DFT results

Crystal  System  Functional  Remark  W 4f7/2 core-level binding energy relative to EF (calibrated against one experimental peak) [eV]  W 4f7/2 core-level shift with respect to the substrate line [eV]  Initial-state contribution to the substrate-referenced tungsten 4f7/2 binding-energy shift [eV]  Final-state term of ΔEB(W 4f7/2) relative to the substrate peak [eV]
bare W(110)  surface W atom (bonded to H and 10 W; level with the adsorbate-free surface's top heavy atom; one of 2 alike) beside the adsorbed product of the step OH* → O* + H* (earlier: OH is adsorbed alone), coverage 0.88 per nm²  r2SCAN ΔSCF on r2SCAN+rVV10 geometries  its lab check passed, but had no case like this; the product may have lower forms  31.15  -0.25  -0.05  -0.20